Computed values

Within r²SCAN+rVV10, HfCp(NMe2)3 adsorbed on a free monolayer of WS2 (molecular adsorption, coverage 0.72 nm⁻²) is found to have a closest nonbonded contact between adsorbate H and surface S of 2.76 Å, a maximum change in Hf–C bond length upon adsorption of -0.056 Å, a maximum change in Hf–N bond length upon adsorption of 0.021 Å and a maximum change in C–H bond length upon adsorption of 0.011 Å.